tetragonal CaTh(AsO4)2 in I-4m2 was studied in r²SCAN, where its ΔHf equals -2.54 eV/atom. Within r²SCAN, orthorhombic Sr2CaNiCu2 in Cmcm is found to have a ΔHf of -0.03 eV/atom. trigonal PdHf2Te4 in P3m1 was studied in r²SCAN+rVV10, where its ΔHf equals -0.75 eV/atom. hexagonal Nb3S4 in P63/m was studied in r²SCAN+rVV10, where its ΔHf equals -1.31 eV/atom. Al3TaW3N8 in Cmcm was studied in r²SCAN, where its ΔHf equals -1.06 eV/atom. Within r²SCAN, Sr2Ag7Se6 in P-31m is found to have a ΔHf of -0.68 eV/atom. Within r²SCAN+rVV10, SrZn4S5 in P213 is found to have a ΔHf of -1.19 eV/atom. Within r²SCAN+rVV10, monoclinic Re17OsGeAs41 in Cm is found to have a ΔHf of -0.11 eV/atom. Within r²SCAN, tetragonal Ta2WB2 in P4/mbm is found to have a ΔHf of -0.73 eV/atom. Ac2SnO in Cmcm was studied in r²SCAN, where its ΔHf equals -2.01 eV/atom. monoclinic Zn3Se2S in Cc was studied in r²SCAN+rVV10, where its ΔHf equals -0.87 eV/atom. Within r²SCAN, triclinic Si3O6S in P1 is found to have a ΔHf of -2.70 eV/atom.